Computed values

With HSE06 hybrid DFT, we obtain for Fe2Pt3 (No. 43) an average DOS within approximately ±0.2 eV of the Fermi level of 0.345 states/eV per atom, a spin polarisation in the vicinity of the Fermi level of -28.64 % and a maximum site-projected spin moment of 3.574 μB.
Calculations on a (100) slab of Ru4NiSi5 (No. 12) (5.9 Å slab) with HSE06 hybrid DFT yield a work function of 4.72 eV.
Calculations on the P_O defect (4-fold site) in fergusonite LuNbO4 (doped with 6.25% phosphorus) with DFT (PBEsol) yield a total spin magnetic moment of the cell of 1 μB and a maximum site-projected spin moment of 0.413 μB.
Calculations on Ti3Pd2 (P4/mmm) with r2SCAN meta-GGA yield a heat of formation of -0.45 eV atom⁻¹.